At the rev-vdW-DF2 level, the reaction MoOCl4* + Zn* → MoOCl3* + ZnCl* on Mo(110) (remark: this method puts whole depositions too far uphill) shows an energy of reaction with all species adsorbed separately of -0.42 eV.
At the transition-state theory on optB88-vdW//r2SCAN+rVV10 level, the reaction Ru(tmm)(CO)3 → Ru(tmm)(CO)2* + CO (Ru(tmm)(CO)3 = tricarbonyl(trimethylenemethane)ruthenium) at a full inhibitor layer of acetic acid (bound by AcOH + OH* → C2H3O2* + H2O; 5.6 per nm²), less one molecule per cell, on OH-covered Cu2O(100) (5.6 bridging OH per nm²), a model for native Cu oxide (lateral cell area 1.43 nm², under 10 Pa of gas) (remark: not checked against measurements; with estimated vibrations) shows a base-10 logarithm of the unimolecular rate constant from the adsorbed state in s⁻¹ at 250 °C of -11.3.
According to r2SCAN, a Zn atom (bonded to 4 O; 3.12 Å from the defect) at interstitial H (charge -1; as H on metal; nearest metals In at 1.8 Å, Zn at 1.8 Å, In at 3.0 Å, Zn at 3.1 Å and Zn at 3.2 Å) in amorphous 2:1:2 indium-gallium-zinc oxide (remark: such values missed their lab check; a learned potential made the glass; usually not the lowest form at this charge) has a ⁶⁷Zn quadrupole coupling C_Q (eQV_zz/h) of 25.2 MHz and an EFG tensor asymmetry of 0.81.
At the RPBE//rev-vdW-DF2 level, the reaction Al(CH3)3F* + TaF4* → Al(CH3)2F* + Ta(CH3)F4* on the Al-terminated Al3Ta(110) surface (remark: the saddle is only one stage's, and another may be higher; DFT didn't follow the whole path) shows an activation barrier with respect to the separately adsorbed reactants of 0.66 eV.
At the LAK on r2SCAN geometries level, Zr-doped ZnO (P63mc, 2.08% of Zn sites substituted, 8.8×10²⁰ cm⁻³) (periodically repeated neutral dopants, lattice constants fixed at the undoped r2SCAN values, no SOC) (remark: not checked against measurements) shows an impurity potential seen by electrons 1.05 eV from E_C at a crystal momentum transfer of 0.60 Å⁻¹ (rms matrix element × V_cell) of 19 eV Å³.
According to RPBE, cubic Ge (germanium) (Fd-3m, #227) (fully relaxed (111)[-1-12] shear deformation) (remark: not checked against measurements; in r2SCAN an instability sets in before the peak) has a γ_eng at τ_peak of 24.5 %.
At the r2SCAN + spin-orbit coupling + Boltzmann transport level, ScRu2 (P63/mmc) (remark: the same calculation in r2SCAN missed its lab check; the mean free path is too short for Boltzmann transport to be reliable) shows an a-axis electron mean free path at 295 K, ρλ/ρ_ph of 1.65 nm, an electron mean free path in the c direction at 295 K, as the ρλ product over the electron-phonon resistivity of 1.38 nm, a current-weighted electron MFP along a at 295 K of 2.01 nm and a c-axis electron mean free path at 295 K (current-weighted average) of 1.54 nm.
At the r2SCAN level, an In atom (bonded to 6 O; 3.70 Å from the defect) at interstitial H (charge -1; as H on metal; nearest metals In at 1.8 Å, Ga at 1.9 Å, In at 2.8 Å, In at 3.0 Å and In at 3.2 Å) in amorphous In-Ga-Zn oxide (In:Ga:Zn = 3:1:1) (remark: such values missed their lab check, which had only other elements; a learned potential made the glass; usually not the lowest form at this charge) shows a ¹¹⁵In C_Q of 119 MHz and an EFG tensor asymmetry of 0.31.